Simulation summary

Q: What does DFT-r2SCAN give for CrSi15Ta48 (#1) (remark: the magnetic order is undecided)?
A: The largest site-resolved magnetic moment is 2.18 μ_B, the saturation magnetic polarisation J_s is 0.02 T, the absolute value of the spin polarization at E_F is 0.00 % and the min(E_non-FM) − E_FM is 0.0 meV per magnetic atom.

Task: estimate the DFT-r2SCAN result for Cr11Ga2S16 (#12) (remark: the magnetic order is undecided).
Answer: largest site-resolved magnetic moment 3.21 μ_B, saturation magnetic polarisation J_s 0.00 T, absolute value of the spin polarization at E_F 0.00 % and min(E_non-FM) − E_FM -1 meV per magnetic atom